CdSnO3 (C2/m), -1% biaxial strain in the (001) plane by r2SCAN -> a 12.15 angstrom, lattice parameter b 3.232 angstrom, c-axis lattice parameter 6.787 angstrom, crystal density 7.034 g/cm³, mean nearest-neighbour (NN) spacing 2.068 angstrom, shortest center-to-vertex distance in the Sn coordination polyhedron 1.991 angstrom; vs expt.: unstrained CdSnO3 (perovskite type, Pnma): density 7.615 g/cm³ (X-ray cell volume)
Fe3RhN (Pm-3m, cubic), -0.8% biaxial strain in the (111) plane by r2SCAN (remark: doubtful) -> E_strained − E_unstrained -1.687 meV per atom, average in-plane stress (tensile positive) 1.491 GPa